Q: What does B2GP-PLYP-D3(BJ)//ωB97X-D3(BJ) give for the gas-phase dissociative ionization e⁻ + AlMe2(OPh) → AlMe(OPh)⁺ (rearranged) + CH3 + 2 e⁻ (remark: not checked against measurements)?
A: The minimum energy thermochemically required for the reaction at 0 K is 9.84 eV.

Task: estimate the r²SCAN+rVV10 result for InCl3/hydroxylated m-HfO2(-111), OH density 2.3 nm⁻² terminal and 2.3 nm⁻² bridging (coverage 0.76 per nm², intact).
Answer: minimum Cl-Hf distance between adsorbate Cl and surface Hf 2.63 angstrom, minimum In-O distance between adsorbate In and surface O 2.12 angstrom and largest change in In-Cl bond length on adsorption 0.238 angstrom

Q: What does r²SCAN on r²SCAN+rVV10 geometries give for an O atom (bonded to C, and to 2 Mo of the surface) of intact adsorbed RuCpEt(CO)2 on Mo(110)-(2×1)-O (θ = 1/2, 3-fold hollow sites) (coverage 0.89 per nm²)?
A: The ground-state q_Bader(O) is -1.17 e, the O Bader charge (core-hole state, incl. hole charge) is -0.77 e and the increase in the adsorbate's Bader electron population with the core hole (an overestimate of the charge transfer) is 0.79.

Q: What does r²SCAN-D4/SMD//B3LYP-D4 give for aqueous-phase silicon–oxygen bond cleavage by HF2⁻ in hydrogen silsesquioxane modeled as the SiH2(OH)–OSiH3 cluster (3 further explicit waters, etchant at 1 mol/L, associative path) (remark: this method missed its lab check; no saddle was found, so a constrained structure stands in for it)?
A: The free energy of the second transition state (Si–O bond breaking and hydrogen transfer) with respect to the isolated reactants at 25 °C is 35.3 kJ mol⁻¹.

Q: What does rev-vdW-DF2 give for HCO adsorbed on Ru(0001) (remark: some starts fell apart, so it may be short-lived)?
A: The nearest surface Ru distance from adsorbate C is 2.01 angstrom, the nearest surface Ru distance from adsorbate O is 2.13 angstrom, the internal C-H bond length of the adsorbate is 1.10 angstrom and the internal C-O bond length of the adsorbate is 1.33 angstrom.

Task: estimate the DD-RSH-CAM result for a sodium-on-barium substitution (Na_Ba) in tetragonal BaTiO3 (remark: the perfect host is probably unstable at 0 K; this method missed its lab check).
Answer: maximum stable charge state 1 e and minimum stable charge state -1 e

Task: estimate the rev-vdW-DF2 result for the reaction Ti(C6H6)* → Ti* + C6H6* on Al-terminated γ-TiAl(110) (remark: this method puts whole depositions too far uphill).
Answer: ΔE_rxn (species adsorbed separately) 1.96 eV

Q: What does ωB97X-D3(BJ) give for the product complex of the gas-phase reaction Hf(CH3)2Cp2 + SiH(OSiH3)3 → Hf(Si(OSiH3)3)(CH3)2Cp + CpH (singlet; second reactant: a molecular model of a hydride; surface modeled: silica)?
A: The entropy minus the summed entropies of the isolated reactants, all at 1 bar and 298 K is -169.5 J/(mol K) and the Hirshfeld charge of the first reactant fragment is 0.26 e.

Task: estimate the r²SCAN+rVV10 result for a 3-atom Pt cluster on Ir(111) (lowest form found, unreacted with the surface) (remark: this method missed its lab check).
Answer: energy gain per atom on clustering of isolated adatoms (positive if clustering is favourable) 0.33 eV, energy to remove one atom from the cluster as an isolated adatom 0.69 eV, E_form per atom (vs. bulk metal) 0.61 eV and per-atom atomization energy of the supported cluster, to free atoms and the bare surface 5.50 eV

Task: estimate the rev-vdW-DF2 result for the band of the S-C stretch of CH2 bonded to C and S (mixed with the skeletal bend at CH2 bonded to C and S; one mode per cell) at the reacting site after the step EtSH → SEt* + H* (EtSH dissociates at a bond to H) on pristine Co(0001) slab (0.8 nm² cell) (remark: the product may have lower forms).
Answer: mean length of the bonds involved in the stretch 1.860 angstrom

Task: estimate the PBE0-D3(BJ)//ωB97X-D3(BJ) result for the gas-phase dissociative ionization e⁻ + InH2(OSiMe3) → InH2⁺ + OSiMe3 + 2 e⁻ (remark: not checked against measurements).
Answer: minimum energy thermochemically required for the reaction at 0 K 10.64 eV

Task: estimate the r²SCAN+rVV10 result for the (211) surface of antipolar orthorhombic (Pbca) ZrO2 (long axis a, with water at a chemical potential of -1.5 eV from a free molecule's energy at 0 K, lowest termination found) (remark: not checked against measurements).
Answer: water coverage 4.4 H2O per nm²